Simulation summary

- H|Si2Ge2|Br at −1.5% strain with 20×10¹² holes per cm²: VASP (PBE, rigid bands) Stark shift of the gap -141 meV, capacitance-equivalent thickness 1.79 nm